Calculated properties

We ran r2SCAN on dititanium carbide (Ti₂C) (R3̄m) (treated as non-magnetic) and found that its enthalpy of formation is -0.73 eV per atom. We ran HSE06 on CuZn₃InS₅ (P1) and found that its computed VBM–CBM gap is 2.22 eV. We ran HSE06 on LiTl₃O₂ (C2/m) and found that its computed VBM–CBM gap is 1.40 eV. We ran the study of a defect (r²SCAN, against HSE06's band edges) on interstitial Sb in ZrSi2O6 (C2/c) and found that its E_f(defect) at E_F = (E_V + E_C)/2 for the most favorable chemical potentials is 3.31 eV and its ΔE_f of the interstitial (E_F at mid-gap, μ of the pure element) is 3.31 eV. We ran r2SCAN on Fe₈Zn (I4/mmm) and found that its ρ_calc is 7.92 g/cc, its E_hull (compound itself excluded from the hull) is 14 meV per atom, its cohesive energy per atom is 4.30 eV per atom and its total DOS at the Fermi energy is 0.60 per eV per atom. When quadruple perovskite NaCu₃Ru₄O₁₂ is calculated with r2SCAN, the enthalpy of formation is -1.13 eV per atom. We ran HSE06 on Sr₃In₂UO₉ (P2₁/c) and found that its computed VBM–CBM gap is 3.31 eV. We ran r²SCAN+rVV10 on the (010) surface of Sb3AsS6 (Pmc21) and found that its surface energy γ is 0.34 J m⁻². When the In₃AlO₆ (213̄4) surface (R3̄) is calculated with r2SCAN, the surface energy γ is 1.37 J m⁻². We ran r2SCAN on the Gd₂PdAl₃ (101̄0) surface (P6₃/mmc) and found that its surface energy γ is 1.22 J m⁻². We ran r2SCAN on the Ho₃Tl (100) surface (Pm3̄m) and found that its surface energy γ is 1.04 J m⁻². When PdIrO4 (P2/m) is calculated with r2SCAN, the shear modulus is 94 GPa and the modulus of elasticity in tension is 244 GPa. We ran r2SCAN on the (0001) surface of lithium metavanadate (LiVO₃) (R3̄) and found that its surface energy γ is 0.41 J m⁻². When AlHS (Pnnm) is calculated with r²SCAN+D4, the net spin moment is 0.00 μB per atom. We ran r2SCAN on Ti₃Ni₄Si₄ (Immm) and found that its bulk modulus is 188 GPa. When the LiYI₄ (001) surface (P2/m) is calculated with r²SCAN+D4, the IP is 6.66 eV. When interstitial He in Y4Rh7As6 (Im-3m) is calculated with r2SCAN, the binding energy of a single interstitial He atom is -2.29 eV, the partial atomic volume of a single added He atom is 11.0 Å^3 and the total magnetic moment of the cell with one extra He atom relative to the pristine cell is 0.00 Bohr magnetons. When La2AlTe (Cmcm) is calculated with r2SCAN, the E_form of the lowest-energy stoichiometric antisite pair is 1.00 eV. We ran r²SCAN+D4 on Si4SeS3 (P-1) and found that its ρ_calc is 2.97 g/cc and its E_hull (compound itself excluded from the hull) is 434 meV per atom. We ran r2SCAN on Sc6Fe8Ga2B32O (Cm) (no spin) and found that its enthalpy of formation is -0.39 eV per atom. When CaFe₂O(AsO₄)₂ (Pnma) is calculated with r²SCAN+U, the enthalpy of formation is -1.88 eV per atom. When the Hg₈Bi (111) surface (P1̄) is calculated with r2SCAN, the surface energy γ is 0.21 J m⁻². When the CrTa₃Se₆ (0001) surface (P6₃22) is calculated with r2SCAN, the DFT-r2SCAN NH₂ adsorption energy is -0.68 eV. When ThSnN (P4/nmm) is calculated with HSE06, the ρ_calc is 8.79 g/cc and the E_hull (compound itself excluded from the hull) is -102 meV per atom.